Simulation summary

| Compound | Space group | System | Theory | Remark | Result |
|---|---|---|---|---|---|
| FeNi | Pmma | on the lattice of FePd | LDA | - | orbital moment of the most magnetic element 0.092 μB |
| Cs2FeSe2O6 | R-3m, rhombohedral | - | PBEsol+DMFT | - | calculated band gap 3.0 eV |
| Ag4Au4Al | Cm, monoclinic | +2% (001) biaxial strain | r2SCAN | - | lattice constant a 12.39 Å; lattice constant b 4.229 Å; lattice constant c 8.570 Å; density 13.33 g/cm³; mean distance to the nearest neighbour 2.790 Å; shortest distance from Ag to its first shell of neighbours 2.785 Å |
| HfFe4Zr | F-43m, cubic | -2% [001] uniaxial strain | GAM | - | magnetic moment 1.2 μB per atom |
| Ir2Rh4Al3Ge3 | Pmmm, orthorhombic | - | r2SCAN | - | formation energy -0.6 eV per atom |
| Sb4Se2S3 | C2/c | - | r²SCAN-L | doubtful | extinction coefficient at 589 nm 1.404 |
| SrV3O8 | P2_1/m, monoclinic | - | PBEsol | - | formation energy -2.6 eV per atom |
| Ag2CdSiSe3Te | Cm, monoclinic | - | HSE06 | - | volume 27 Å³ per atom |
| Sr2TeI2 | P-3m1, trigonal | - | PET-OMat-S+D3(BJ) (machine-learned potential) | - | bulk modulus 18 GPa |
| CuAl3P2S2 | P-4m2 | on the lattice of CuAl3P2Se2 | MACE-MPA-0 (machine-learned potential) | - | elastic constant C44 44.66 GPa; Poisson's ratio (Hill average) 0.248; longitudinal speed of sound in a polycrystal 6.257 km/s; transverse speed of sound in a polycrystal 3.620 km/s; elastic Debye temperature 430.2 K |
| Sr2NiAuAl4 | Amm2, orthorhombic | -1% (001) biaxial strain | r2SCAN | - | calculated band gap 0.0 eV |
| ZrPt7 | I4/mmm | - | MACE-MPA-0 (machine-learned potential) | - | formation energy -0.5 eV per atom |
| Hf2CrSi2 | C2/m | spins ferromagnetic | r2SCAN | - | magnetic moment 0.4 μB per atom |
| Hf5S2Se6Te2 | P3m1, trigonal | - | r²SCAN+D3(BJ) | - | volume 26 Å³ per atom |
| Ca4ZnPb2 | R-3m, rhombohedral | - | HSE06 | - | formation energy -0.5 eV per atom |
| SrAgIn | P-62m, hexagonal | - | PET-MAD-S 1.6 (machine-learned potential) | - | elastic constant C44 27.75 GPa; Poisson's ratio (Hill average) 0.281; longitudinal speed of sound in a polycrystal 3.208 km/s; transverse speed of sound in a polycrystal 1.770 km/s; elastic Debye temperature 195.3 K |